CdInSbTe (R3m) by the study of doping limits (r2SCAN, against HSE06's band edges) => n-type pinning energy below the CBM -0.41 eV, p-type doping limit above the VBM 0.02 eV